{"formula": "α-GaN", "case": "complex formed by F at the N position and As at the N position, charge +1, spin 1/2, about C1 symmetry, nucleus: Ga with 3 N at 1.92 to 1.94 Å, 2.9 Å from the atom with the most spin", "xc": "r2SCAN on HSE06 geometries", "remark": "this charge is never the stable one; the isotropic part lacks core polarization; in a test radical the isotropic part was over 25% off the all-electron value", "Fermi contact term for ⁶⁹Ga [MHz]": 351, "⁶⁹Ga anisotropic hyperfine parameter b (A∥ = a + 2b) [MHz]": 40.5}
{"formula": "COOH on N(CH3)2-precovered Mo(321) (3.6 N(CH3)2/nm²)", "case": "1.11 nm² surface supercell", "xc": "rev-vdW-DF2", "minimum adsorbate–surface O–Mo distance [Å]": 2.17, "minimum adsorbate–surface C–Mo distance [Å]": 2.11, "d_max(O-C) within the adsorbate [Å]": 1.36, "oxygen–hydrogen bond length in the adsorbate [Å]": 0.98}
{"formula": "vacancy-compensated La-doped ZrO2 (monoclinic, P21/c) with 6.25% La on cation sites and 1.56% vacancies on O sites", "case": "epitaxial constraint: polar phase (111), biaxial strain 0%, orientation of lowest energy for this phase, 1 SQS, Zr30La2O63", "xc": "HSE06 on r2SCAN+rVV10 geometries", "remark": "not checked against measurements; the monoclinic phase is strongly distorted", "energy difference from the polar Pca2_1 film, E − E_film(Pca2_1) [meV per formula unit]": 66.1}
{"formula": "OH/H-terminated GaAs(110) (one OH on each surface Ga, one H on each surface As)", "case": "band of the antisymmetric deformation of CH3 bonded to Si (6 modes per cell) at the reacting site after the step O-H* + SiMe3(NMe2) → O-SiMe3* + HNMe2, 1.4 nm² supercell", "xc": "rev-vdW-DF2", "remark": "not checked against measurements; the product may have lower forms", "surface-normal component of the infrared intensity per cell [km/mol]": 7.1}
{"formula": "the reaction W(CH3)* → W* + CH3* on Si-terminated tetragonal WSi2(112) precovered with 4.8 CH per nm²", "case": "1.24 nm² cell", "xc": "harmonic transition-state theory on rev-vdW-DF2", "remark": "this method missed its lab check on clean surfaces' barriers; the surface itself rearranges; only an estimate, as no saddle converged", "log10 of the forward rate constant in s⁻¹ at 200 °C": -3.3, "log10 of the forward rate constant in s⁻¹ at 300 °C": -0.6, "log10 of the forward rate constant in s⁻¹ at 400 °C": 1.2}
{"formula": "surface-hydroxylated m-ZrO2(-111) (4.5 OH_br/nm²)", "case": "C atom (bonded to 3 H and S) of intact adsorbed MeSO3H, adsorbate coverage of 0.75 per nm²", "xc": "HSE06 ΔSCF on r2SCAN+rVV10 geometries", "remark": "its lab check passed, but had no case like this; at best metastable, as a reacted form is lower; a bond of the surface opens", "C 1s binding energy (referenced to the vacuum level of the adsorbate-free surface, calibrated to one measured line) [eV]": 290.55}
{"formula": "TiSi", "sg": "Pnma, no. 62", "case": "Ir diffusion by exchange with a vacancy, substituting for Si, with an Si vacancy partner, cell setting b < c < a", "xc": "r²SCAN", "remark": "this method missed its lab check; an upper bound", "Ea for diffusion at constant cv [eV]": 2.56}
{"formula": "the reaction Ti(N(CH3)2)4(g) + 4 SiH2I2(g) → TiSi2(s) + 2 SiI4(g) + 2 HN(CH3)2(g) + 2 CH3NCH2(g) + 4 H2(g)", "xc": "ωB97M(2) with measured sublimation enthalpies and rev-vdW-DF2's formation energy of the solid", "remark": "the same calculation in ωB97M-V missed its lab check", "enthalpy of reaction at 298 K [eV]": 1.61}
{"formula": "the gas-phase dissociation La(tBu)Cl2 → LaCl2 + tBu", "xc": "CCSD(T)//ωB97X-D3(BJ)", "remark": "not checked against measurements", "D_0 [eV]": 2.59}
{"formula": "clean InP(110)", "case": "band of the torsion of CH3 bonded to N (mixed with the skeletal bend at N bonded to two C and In; skeletal bend at In bonded to N and three P; one mode per cell) at the reacting site after the step SiMe3(NMe2) → SiMe3* + NMe2*, 1.5 nm² supercell", "xc": "rev-vdW-DF2", "remark": "not checked against measurements; the product may have lower forms", "surface-normal component of the infrared intensity per cell [km/mol]": 2.2}
{"formula": "NiSi2", "sg": "Fm-3m, no. 225", "case": "Cr diffusion by exchange with a vacancy, substitutional on the Ni site, paired with V_Ni", "xc": "optB86b-vdW on r2SCAN geometries", "remark": "the same calculation in r2SCAN missed its lab check", "Ea for diffusion at constant cv [eV]": 3.37}
{"formula": "wurtzite BeO", "sg": "P63mc", "case": "Ir on Be's site, with the pure elements as reservoirs", "xc": "HSE06", "remark": "a hybrid suits this metal reservoir poorly; not checked against measurements", "formation energy in the -1 charge state with the Fermi level at the valence band maximum [eV]": 16.42, "formation energy in the -2 charge state with the Fermi level at the valence band maximum [eV]": 22.95, "formation energy in the -3 charge state with the Fermi level at the valence band maximum [eV]": 30.34}
{"formula": "Mo3Si", "sg": "Pm-3n, no. 223", "case": "unsupported (100) film with a thickness of 1.41 nm, made, slab of 11 atomic layers ending in molybdenum/silicon planes on both sides", "xc": "PBEsol + non-self-consistent spin-orbit coupling on rescaled r2SCAN geometries", "DOS at EF [states/(eV atom)]": 0.664}
{"formula": "protonolysis reaction SnClF3(g) + HF(g) → SnF4(g) + HCl(g)", "xc": "ωB97X-D3(BJ)", "entropy of activation at 298 K and 1 bar (singlet pathway, from separated reactants) [J/(mol K)]": -139.5, "zero-point energy correction to the activation enthalpy from separated reactants (singlet pathway) [kJ/mol]": -3.6}
{"formula": "HfSSe (S-Hf-Se from the bottom) on HfS2 bilayer in AbC BcA stacking", "case": "registry given bottom first, anions in caps, strained to a shared lattice constant a", "xc": "LDA", "remark": "not checked against measurements", "computed band gap Eg [eV]": 0.18}
{"formula": "amorphous In-Ga mixed oxide with a molar In-to-Ga ratio of 1:1", "case": "O atom (bonded to 4 In; 2.54 Å from the defect) at an O vacancy (charge 0; the missing O was bonded to 3 In and 1 Ga; nearest metals Ga at 1.6 Å, In at 2.1 Å, In at 2.3 Å, In at 2.6 Å and In at 3.2 Å)", "xc": "HSE06 on r2SCAN geometries", "remark": "such values missed their lab check; a learned potential made the glass", "oxygen-17 quadrupolar coupling C_Q [MHz]": -1.94}
{"formula": "bixbyite In2O3", "sg": "Ia-3", "case": "Tc on In's site, charge +3, spin 1/2, on the In site with 6 O at a mean 2.19 Å, about C2 symmetry, nucleus: In with 6 O at 2.10 to 2.39 Å, 3.92 Å from the atom with the most spin, mean of 2 alike", "xc": "DD-PBE0 on HSE06 geometries", "remark": "the sign means little, as η is near 1", "quadrupolar coupling constant CQ of ¹¹⁵In [MHz]": -179}
{"formula": "NH2-terminated α-cristobalite SiO2(101) at 4.9 NH2 nm⁻²", "case": "etch step (*O)3Si(NH2) + HCl(g) → (*O)3SiCl + NH3(g) (HCl replacing NH2), 1.63 nm² supercell", "xc": "r2SCAN+rVV10", "remark": "the saddle covers only a later part of the step; the surface is metastable, as it has a lower form", "zero-point energy correction to the TS energy with respect to the isolated reactants [eV]": 0.16}
{"formula": "a single Cr adatom on Si(100)-(2×1), with one H on each dimer atom", "xc": "rev-vdW-DF2", "remark": "the same calculation in r2SCAN+rVV10 missed its lab check on barriers; the adatom is metastable, as it's lower once it enters or rearranges the surface; it lies within the top layers, so is no ordinary adatom; assumes that the spin changes freely along the path", "lowest hopping diffusion barrier [eV]": 0.515}
{"formula": "transition state of the gas-phase oxidative addition IrCp + NH3 → IrH(NH2)Cp", "case": "reaction path with 2S+1 = 1", "xc": "ωB97X-D3(BJ)", "unsigned imaginary frequency νi [1/cm]": 1262, "Hirshfeld charge of the first reactant fragment [e]": -0.07}
{"formula": "Ti2AlC", "sg": "P63/mmc", "case": "He trapped at a vacancy of Ti, He next to 3 Ti, one Al atom moved from its own site to a site of Ti", "xc": "r²SCAN", "remark": "rough, from a coarse k-mesh", "relaxation volume [Å³]": -1.4}
{"formula": "bare rutile GeO2(110)", "case": "ordered monolayer of the carboxylic acid C5H10O2 (R-COOH → RCOO* + H*, R = butyl, H* on a surface anion), 3.74 molecules per nm², 2 per cell", "xc": "r2SCAN+rVV10 on rev-vdW-DF2 geometries", "remark": "this kind of calculation missed its lab check; sensitive to the slab's thickness; such changes were mostly too negative", "coating-induced work function change Δφ from the vacuum level shift under flat-band conditions [eV]": -2.48}
{"formula": "clean MgO(100) surface", "case": "O atom (bonded to H and C, and to Mg of the surface; donating an H bond to O) of intact adsorbed hexafluoroacetylacetone (enol), adsorbate coverage of 0.71 per nm²", "xc": "r2SCAN on r2SCAN+rVV10 geometries", "remark": "at best metastable, as a reacted form is lower; a bond of the surface opens", "Bader atomic charge q(O) in the electronic ground state [e]": -1.27, "Bader atomic charge q(O) in the core-hole final state, hole charge counted [e]": -0.73, "extra electrons in the adsorbate's Bader volumes with the core hole relative to the ground state (overestimate of charge transfer)": 0.21}
{"formula": "amorphous mixed oxide of indium, gallium and zinc in the atomic proportions 1:1:2", "case": "O atom (bonded to 1 In, 1 Ga and 1 Zn at 1.82 to 2.12 Å), no defects, quench #8", "xc": "LAK on r2SCAN geometries", "remark": "such values missed their lab check; a learned potential made the glass", "oxygen-17 quadrupolar coupling C_Q [MHz]": 4.93}